Calculated properties

1. cubic Hf3ZrCN3 (space group Pm-3m, #221), oxygen atom occupying a nitrogen lattice site, substitution level 1/12: MACE-MPA-0 (machine-learned potential) ΔE_sub -1.46 eV
2. NaFeH3 (space group P63/mmc), Cr substituting for Fe, 1 in 6: r2SCAN meta-GGA (remark: doubtful: the cells may differ in a second way, such as a distortion that only some of them made, so their differences needn't come from the stated change) ΔE_sub -0.89 eV
3. orthorhombic InGa5P2As4 (space group Pmm2, #25), tin atom occupying a gallium lattice site (site 1 of 5), substitution level 1/10: PET-OMat-S (machine-learned potential) ΔE_sub 1.11 eV
4. orthorhombic Ca2MgCu4Si3 (space group C222, #21), yttrium atom occupying a calcium lattice site, substitution level 1/6: r2SCAN meta-GGA ΔE_sub -0.88 eV
5. orthorhombic TaNb2Ru5 (space group Pbam, #55), zirconium atom occupying a tantalum lattice site, substitution level 1/4: r2SCAN+SOC (remark: doubtful: it includes the strain energy of another functional's geometry) ΔE_sub 0.27 eV
6. L10 AuCu (space group P4/mmm, #123), germanium atom occupying a gold lattice site, substitution level 1/16: HSE06 hybrid DFT (remark: doubtful: it relaxed to a cell whose proportions differ from the given one's by over 8%) ΔE_sub 0.38 eV
7. trigonal SrAgCu2Sb2 (space group P-3m1, #164), lanthanum atom occupying a strontium lattice site, substitution level 1/4: r2SCAN meta-GGA ΔE_sub -0.69 eV
8. ZrTiSn2S8 (space group P2/m), Cl substituting for S (next to 2 Sn and 1 Ti), 1 in 16: vdW-DF (remark: doubtful: it includes the strain energy of another functional's geometry) ΔE_sub -1.31 eV
9. cinnabar (mercury(II) sulfide) (space group P3_221, #154), selenium atom occupying a mercury lattice site, substitution level 1/12: DFT-LDA (remark: doubtful: it includes the strain energy of another functional's geometry) ΔE_sub 1.80 eV
10. trigonal MgCdZn2Te4 (space group P3m1, #156), selenium atom occupying a tellurium lattice site (next to 4 Zn), substitution level 1/16: r2SCAN+D4 ΔE_sub -0.27 eV
11. cubic Cu3AsS4 (space group P-43m, #215), germanium atom occupying an arsenic lattice site, substitution level 1/4: r2SCAN meta-GGA ΔE_sub -1.20 eV
12. hexagonal InGaS3 (space group P6_1, #169), selenium atom occupying a sulfur lattice site (site 2 of 3), substitution level 1/18: PET-OMat-S (machine-learned potential) ΔE_sub 0.14 eV
13. beta-diarsenic tritelluride, phosphorus atom occupying an arsenic lattice site, substitution level 1/14: rVV10 ΔE_sub 0.43 eV
14. cubic NbSi (space group P2_13, #198), tantalum atom occupying a niobium lattice site, substitution level 1/16: WC (remark: doubtful: it includes the strain energy of another functional's geometry) ΔE_sub 0.03 eV
15. tetragonal NpSn3 (space group P4/mmm, #123), calcium atom occupying a neptunium lattice site, substitution level 1/8: rVV10 ΔE_sub -0.50 eV
16. Ba2Au3AgGa4 (space group C222), La substituting for Ba, 1 in 6: r2SCAN meta-GGA ΔE_sub -0.54 eV
17. trigonal Pd2AuSnSb (space group P3m1, #156), lead atom occupying a tin lattice site, substitution level 1/6: DFT (PBEsol) ΔE_sub 0.70 eV
18. trigonal GeBiTe3 (space group P-31m, #162), selenium atom occupying a tellurium lattice site, substitution level 1/18: rVV10 ΔE_sub -0.25 eV
19. Li3LaNb4O12 (space group Im-3), Bi substituting for Nb, 1 in 8: HSE06 hybrid DFT ΔE_sub 4.78 eV
20. Sr3NBi (space group P63/mmc), O substituting for N, 1 in 6: HSE06 hybrid DFT (remark: doubtful: it includes the strain energy of another functional's geometry) ΔE_sub -3.16 eV
21. monoclinic Ta2AgCuAl2 (space group Pm, #6), niobium atom occupying a tantalum lattice site (next to 2 Ag, 7 Al, 3 Cu and 4 Ta), substitution level 1/12: r2SCAN meta-GGA ΔE_sub -0.19 eV
22. hexagonal Sc4SnBiN2 (space group P-6m2, #187), oxygen atom occupying a nitrogen lattice site, substitution level 1/8: r2SCAN+D3(BJ) ΔE_sub -1.73 eV
23. orthorhombic Ca2Pt3InGa4 (space group C222, #21), germanium atom occupying a gallium lattice site (site 1 of 3), substitution level 1/12: r2SCAN meta-GGA ΔE_sub 0.34 eV
24. cubic LiCu2Si (space group Fm-3m, #225), silver atom occupying a copper lattice site, substitution level 1/16: HSE06 hybrid DFT ΔE_sub 0.54 eV